Computed values

formula  symmetry  case  method  remark  result
monoclinic Pt2SnTaSe8  Pm  2D slab, 2-layer-thick film  LDA  -  DOS within ~0.2 eV of EF 0.300 states/eV per atom
Ag2CuAl2  R-3m  (0001) surface, 10.7 Å film  r2SCAN  doubtful  DOS within ~0.2 eV of EF 0.270 states/eV per atom
Pt2CuGa  I4/mmm  (100) surface, 9.9 Å film  r²SCAN+SOC  doubtful  DOS within ~0.2 eV of EF 0.383 states/eV per atom
AlGaSc  -  (001)-oriented slab, around 8 Å in thickness, indices relative to the ordered structure's axes, outermost Ga exchanged for Cd  PBEsol+SOC  -  DOS within ~0.2 eV of EF 0.861 states/eV per atom
tetragonal Y5SiSe4  I4/m  (100) surface plane, 18.1 Å thick  PBEsol  -  DOS within ~0.2 eV of EF 0.392 states/eV per atom
InPt3Rh  -  (001)-oriented slab, ~8 Å thick ({110} of the parent tetragonal lattice)  rev-vdW-DF2  -  DOS within ~0.2 eV of EF 1.096 states/eV per atom
orthorhombic NiCoAs  Pnma  (010) surface plane, 5.2 Å thick  PBEsol  -  DOS within ~0.2 eV of EF 0.771 states/eV per atom
Pt6Ni2Al  C2/m  (100) surface, 8.1 Å film  r2SCAN  -  DOS within ~0.2 eV of EF 0.735 states/eV per atom; spin polarisation near the Fermi level -39.68 %; maximum site-projected spin moment 1.178 μB
trigonal Sn3Cu2Au  P-3m1  (10-10) surface plane, 3.6 Å thick  PBEsol  -  DOS within ~0.2 eV of EF 0.550 states/eV per atom
hexagonal FeV3Hf2  P63/mmc  (10-10) surface plane, 13.3 Å thick  PBEsol  -  DOS within ~0.2 eV of EF 1.042 states/eV per atom
tetragonal Al3Fe4  I4/mmm  (001) surface plane, 9.8 Å thick  HSE06  -  DOS within ~0.2 eV of EF 0.277 states/eV per atom; maximum site-projected spin moment 2.897 μB
Heusler InAg2Dy  -  -  PBEsol+D3(BJ)+U  doubtful: the cells may be in different spin or electronic states, so their differences needn't come from the stated change  DOS within ~0.2 eV of EF 2.157 states/eV per atom; spin polarisation near the Fermi level -83.16 %; maximum site-projected spin moment 4.803 μB